Calculated properties

PBEsol run on SrGe2 (R-3m), (11-20) facet, d_slab = 4.1 Å finished: E_vac − EF = 3.3 eV